Computed values

## the gas-phase reaction Hf(NCO)(OMe)3 → Hf(OMe)3 + NCO
a collision-limit estimate on PBE0-D3(BJ) results
remark: not checked against measurements
log10 of an upper bound on the high-pressure rate constant in s⁻¹ (200 °C): -37.7
log10 of an upper bound on the high-pressure rate constant in s⁻¹ (300 °C): -27.7
log10 of an upper bound on the high-pressure rate constant in s⁻¹ (400 °C): -20.6

## gas-phase reaction Ta(CF3)Cl4 → TaCl4 + CF3
a collision-limit estimate on ωB97M-V//PBE0-D3(BJ) results
remark: not checked against measurements
log10 of an upper bound on the high-pressure rate constant in s⁻¹ (200 °C): -2.4
log10 of an upper bound on the high-pressure rate constant in s⁻¹ (300 °C): 1.4

## gas-phase reaction V(SiMe3)Cl3 → VCl3 + SiMe3
a collision-limit estimate on ωB97M(2)//PBE0-D3(BJ) results
remark: not checked against measurements
log10 of an upper bound on the high-pressure rate constant in s⁻¹ (200 °C): -0.9
log10 of an upper bound on the high-pressure rate constant in s⁻¹ (300 °C): 2.6
log10 of an upper bound on the high-pressure rate constant in s⁻¹ (400 °C): 5.1

## gas-phase reaction Ag(allyl) → Ag + allyl
a collision-limit estimate on CCSD(T)//PBE0-D3(BJ) results
remark: not checked against measurements; the program warned about an electronic state
log10 of an upper bound on the high-pressure rate constant in s⁻¹ (200 °C): 1.2

## gas-phase reaction Cu(acnac) → Cu + acnac, acnac: 4-methylamino-3-penten-2-onato
a collision-limit estimate on CCSD(T)//PBE0-D3(BJ) results
remark: not checked against measurements; the program warned about an electronic state
log10 of an upper bound on the high-pressure rate constant in s⁻¹ (200 °C): -22.6
log10 of an upper bound on the high-pressure rate constant in s⁻¹ (300 °C): -15.7
log10 of an upper bound on the high-pressure rate constant in s⁻¹ (400 °C): -10.8

## the gas-phase reaction Ga(OAc)3 → Ga(OAc)2 + OAc
a collision-limit estimate on ωB97M(2)//PBE0-D3(BJ) results
remark: not checked against measurements
log10 of an upper bound on the high-pressure rate constant in s⁻¹ (200 °C): -29.3
log10 of an upper bound on the high-pressure rate constant in s⁻¹ (300 °C): -20.6
log10 of an upper bound on the high-pressure rate constant in s⁻¹ (400 °C): -14.5

## gas-phase reaction ZrCpF3 → ZrCpF2 + F
a collision-limit estimate on CCSD(T)//PBE0-D3(BJ) results
remark: not checked against measurements
log10 of an upper bound on the high-pressure rate constant in s⁻¹ (200 °C): -51.6
log10 of an upper bound on the high-pressure rate constant in s⁻¹ (300 °C): -39.7
log10 of an upper bound on the high-pressure rate constant in s⁻¹ (400 °C): -31.3

## gas-phase reaction Cu(hfac)(CNMe) → Cu(hfac) + CNMe, CNMe: methyl isocyanide, hfac: hexafluoroacetylacetonato
a collision-limit estimate on ωB97M(2)//PBE0-D3(BJ) results
remark: not checked against measurements
log10 of an upper bound on the high-pressure rate constant in s⁻¹ (200 °C): -5.6
log10 of an upper bound on the high-pressure rate constant in s⁻¹ (300 °C): -1.5
log10 of an upper bound on the high-pressure rate constant in s⁻¹ (400 °C): 1.3